First-principles data

Formula & Symmetry & System & Functional & Remark & Result \\
\hline
ordered Cd$_{0.5}$Zn$_{0.5}$O & P3m1, #156 & under uniaxial strain of -3% in the [0001] direction & DFT-PBEsol & - & lattice parameter along the a axis 3.428 Å; c 10.92 Å; ρ$_{calc}$ 6.271 g/cc; average nearest-neighbour interatomic distance 2.035 Å; shortest center-to-vertex distance in the O coordination polyhedron 1.941 Å; maximum distance from O to its first-shell neighbors 2.201 Å \\
CdSn$_3$O$_4$ & Pmm2, #25 & - & r2SCAN+rVV10 & doubtful & electronic DOS in a window of about ±0.2 eV centered on the Fermi energy 0.062 states/eV per atom \\